Calculations on an N atom (in C7H13HfN2; bonded to 2 C and Hf; accepting an H bond from O) of the adsorbed product of the step O-Hf(C5H5)(NMe2)2* + NH3 → O-Hf(C5H5)(NH2)(NMe2)* + HNMe2 (earlier: HfCp(NMe2)3 binds at O-H and loses NMe2 as HNMe2) on low-cristobalite SiO₂ (101) facet terminated by single silanols at 4.9/nm² (coverage 0.61 per nm²) with PBEsol ΔSCF on r2SCAN+rVV10 geometries (remark: its lab check passed, but had no case like this; the product may have lower forms) yield an EB(N 1s) (adsorbate-free surface E_vac = 0, calibrated to one experimental line) of 403.73 eV.
Calculations on arsenic at the nitrogen position (As_{N}) in beta-Si₃N₄ (charge -3, spin 1/2, on the N site with 3 Si at a mean 1.74 Å, about C1 symmetry, nucleus: Si with 4 N at 1.71 to 1.75 Å, 5.29 Å from the atom with the most spin) with r2SCAN on HSE06 geometries (remark: this charge is never the stable one; the isotropic part lacks core polarization) yield an A_iso(²⁹Si) of -15.1 MHz and a ²⁹Si dipolar hyperfine coupling T (A∥ = a_iso + 2T) of -0.60 MHz.
With CCSD(T)//ωB97X-D3(BJ), we obtain for electron-attachment-induced fragmentation of gaseous Si(NSi₂H₆) into NSi₂H₆⁻ and a neutral silicon atom (remark: not checked against measurements) an Eth (thermochemical, 0 K) of 1.50 eV.
Calculations on the gas-phase ligand exchange Cu(iPr-amd) + Al(CH3)2Cl → CuCl + Al(iPr-amd)(CH3)2 (iPr-amd: N,N'-diisopropylacetamidinate) with transition-state theory with Eckart tunneling on ωB97M-V//ωB97X-D3(BJ) (remark: not checked against measurements; in ωB97M-V at 300 °C it's limited by collisions, so only an upper bound; overstated, as the saddle lies below the reactants; the pair may be trapped as a complex) yield a common logarithm of the limiting high-pressure reaction probability per collision at 100 °C of 0.0, a common logarithm of the limiting high-pressure reaction probability per collision at 200 °C of 0.0, a common logarithm of the limiting high-pressure reaction probability per collision at 300 °C of 0.0 and a common logarithm of the limiting high-pressure reaction probability per collision at 400 °C of 0.0.
Calculations on the asymmetric 50.1° grain boundary (2 -3 0)/(-2 8 -7) (Σ39) in CsCl-type RuAl with PBEsol + Landauer transport (remark: the same calculation in r2SCAN missed its lab check on pure metals' clean boundaries) yield an area-specific resistance of 1.33 fΩ m², an electron reflection coefficient R (mean), (2 3̄ 0) side incidence of 64.3 %, an electron reflection coefficient R (mean), (2̄ 8 7̄) side incidence of 64.6 % and an area-normalized Landauer conductance of 0.4846 ×10¹⁵ S/m².
Calculations on the protolysis reaction TiCl₄(g) + (CH₃)₂NNH₂(g) → Ti(CH₃N(CH₃)NH)Cl₃(g) + HCl(g) with transition-state theory with Eckart tunneling on PBE0-D3(BJ)//ωB97X-D3(BJ) (remark: the same calculation in ωB97M-V missed its lab check on rates) yield a log₁₀[k∞(100 °C)/(cm³ molec⁻¹ s⁻¹)] of -15.5, a log₁₀[k∞(200 °C)/(cm³ molec⁻¹ s⁻¹)] of -15.3, a log₁₀[k∞(300 °C)/(cm³ molec⁻¹ s⁻¹)] of -15.2 and a log₁₀[k∞(400 °C)/(cm³ molec⁻¹ s⁻¹)] of -15.1.
Calculations on the gas-phase dissociation ZrMeF2 → ZrF2 + CH3 with ωB97M-V//ωB97X-D3(BJ) (remark: not checked against measurements; a ground state's spin is unsure) yield a bond strength (BDE, 0 K) of 3.25 eV.
With r2SCAN+rVV10, we obtain for the reaction Ru(EtCp)2 → C14H17Ru* + H* (by C-H scission; Ru(EtCp)2 = bis(ethylcyclopentadienyl)ruthenium) at a full inhibitor layer of acetic acid (bound by AcOH → C2H3O2* + ½ H2; 7.4 per nm²) on bare W(110) surface (1.48 nm² cell) (remark: not checked against measurements; from a constrained structure, not a true saddle; the inhibitors move aside, over an unknown barrier) an apparent barrier (transition state vs. separated reactants) of 3.13 eV, an activation barrier relative to the adsorbed state of 3.74 eV and an increase in TS energy caused by the inhibitor, relative to the uninhibited surface, each at its best site of 7.16 eV.
With transition-state theory on optB88-vdW//r2SCAN+rVV10, we obtain for the reaction SiH(NMe2)3 → Si(NMe2)3* + H* (SiH(NMe2)3 = tris(dimethylamino)silane) at a full inhibitor layer of aniline (bound by aniline → C6H6N* + ½ H2; 1.9 per nm²), less one molecule per cell, on bare Ru(0001) surface (1.57 nm² cell, gas at 10 Pa) (remark: not checked against measurements; an upper limit; with estimated vibrations) a log10 of the reaction probability per surface collision at 250 °C of 0.0.
With rev-vdW-DF2, we obtain for CHCCHCHC adsorbed on Al-terminated γ-TiAl(110) (remark: this method missed its lab check) a formation energy referenced to gas-phase CH₄ and H₂ of 5.12 eV.
Calculations on Ti atom adsorbed on the surface of a freestanding 1T-PtS₂ monolayer with dielectric-dependent range-separated hybrid r2SCAN (remark: the same atoms are lower as another defect; such values missed their lab check) yield a transition level (2+/0) above Ev of 0.59 eV, a transition level (2+/0) below Ec of 2.57 eV and an ε(+2/0) vs. vacuum of -6.68 eV.
Calculations on an O atom (bonded to 1 In, 2 Ga and 1 Zn at 1.84 to 2.26 Å) in a-InGaZnO₄ (cooling rate 3 K/ps) (defect-free, quenched sample 7) with HSE06 on r2SCAN geometries (remark: such values missed their lab check; a learned potential made the glass) yield a NQCC C_Q for ¹⁷O of 2.15 MHz.
Calculations on cubic zinc-blende ZnO with 66.7% of the cations substituted by Mg (stress-free, one quasi-random Mg32Zn16O48 cell) with HSE06 on r2SCAN+rVV10 geometries (remark: this method missed its lab check) yield a calculated energy gap (counting any defect levels) of 4.03 eV.
With r2SCAN meta-GGA, we obtain for wurtzite GaN:Si with 6.25% cation-site substitution and 2.08% of cation sites vacant for charge compensation (stress-free, one quasi-random Ga44Si3N48 cell) (remark: the same calculation in r2SCAN+rVV10 missed its lab check) a high-frequency relative permittivity ε∞ perpendicular to c of 5.28 and an extraordinary component of the high-frequency dielectric tensor, E ∥ c of 5.44.
Calculations on a Zn atom (bonded to 5 O; 3.80 Å from the defect) at an O vacancy (charge 0; the missing O was bonded to 3 In and 1 Ga; nearest metals In at 2.0 Å, In at 2.1 Å, In at 2.3 Å, Ga at 2.6 Å and In at 3.5 Å) in amorphous 5:1:3 indium-gallium-zinc oxide with HSE06 on r2SCAN geometries (remark: such values missed their lab check; a learned potential made the glass; it may ionize in a larger cell) yield a ⁶⁷Zn quadrupolar coupling constant C_Q of -8.4 MHz.
With ωB97M-V/SMD//B3LYP-D4 with no outer waters, we obtain for the [MoCl₄(H₂O)₂] species in an aqueous medium (distorted octahedral, triplet) a minimum molybdenum–chlorine Wiberg bond index of 0.79, a Mo–Cl Wiberg bond index (highest value) of 0.84 and a Mo–OH₂ bond order (Wiberg) of 0.28.